{"formula": "La2Ta2O7Cl2", "sg": "P42/m", "xc": "r2SCAN meta-GGA", "G-modulus [GPa]": 41, "E-modulus [GPa]": 106}
{"formula": "Ru3IrTe8", "sg": "Pnma", "xc": "r2SCAN meta-GGA", "G-modulus [GPa]": 69, "E-modulus [GPa]": 170}
{"formula": "SiS2", "sg": "P42/nmc", "xc": "r2SCAN+rVV10", "G-modulus [GPa]": 23, "E-modulus [GPa]": 56}
{"formula": "GaHf3N2", "sg": "P63/mmc", "xc": "r2SCAN meta-GGA", "G-modulus [GPa]": 130, "E-modulus [GPa]": 320}